Computed values

We ran r2SCAN on orthorhombic palladium boride (Pd3B) (Pnma) (for T = 300 K) and found that its median free path (heat carriers) is 10 nm, its median speed (heat carriers) is 2.1 km/s and its median lifetime (heat carriers) is 4.5 ps. When electrons in CaSiF6 (Fm-3m) is calculated with HSE06 + spin-orbit coupling, the Seebeck coefficient at 600 K (doping 1e+18 per cm³) is -524 μV/K, the Seebeck coefficient at 600 K (doping 1e+19 per cm³) is -327 μV/K and the Seebeck coefficient at 600 K (doping 1e+20 per cm³) is -146 μV/K. We ran r2SCAN + spin-orbit coupling on electron carriers in tetragonal lanthanum diselenide (LaSe2) (P4/nmm) (remark: The undoped crystal's own electrons and holes change the coefficient by 10 μV/K or more up to 10²¹ per cm³ at 300 K, up to 10²¹ at 600 K and up to 10²¹ at 900 K, and the second set's often at heavier doping and lower temperature too. Those values, of which some even have their sign reversed, hang on the overlap, and on giving electrons and holes the same relaxation time. r2SCAN can close a real gap) and found that its Seebeck coefficient at 600 K (doping 1e+18 per cm³) is 2 μV/K, its Seebeck coefficient at 600 K (doping 1e+19 per cm³) is 2 μV/K, its Seebeck coefficient at 600 K (doping 1e+20 per cm³) is 2 μV/K and its Seebeck coefficient at 600 K (doping 1e+21 per cm³) is 4 μV/K. We ran r2SCAN + spin-orbit coupling on electron carriers in β′-molybdic oxide (P2_1/c) and found that its Seebeck coefficient at 600 K (doping 1e+18 per cm³) is -650 μV/K, its Seebeck coefficient at 600 K (doping 1e+19 per cm³) is -452 μV/K, its Seebeck coefficient at 600 K (doping 1e+20 per cm³) is -257 μV/K and its Seebeck coefficient at 600 K (doping 1e+21 per cm³) is -84 μV/K.